Calculated properties

Task: estimate the rev-vdW-DF2 result for the band of the Si-O stretch of O bonded to Hf and Si (mixed with the Hf-O stretch of O bonded to Hf and Si; one mode per cell) at the reacting site after the step Hf-O-H* + ZnEt2 → Hf-O-ZnEt* + C2H6 (earlier: HfCl4 binds at O-H and loses Cl as HCl, then H2O replaces the grafted group's Cl with OH, releasing HCl (three times)) on (101) surface of α-cristobalite SiO$_2$ with 4.9 Q³ silanols/nm² (in-plane cell area of 1.6 nm²) (remark: such values missed their lab check in r2SCAN+rVV10; the product may have lower forms).
Answer: harm. freq. 1014 cm-1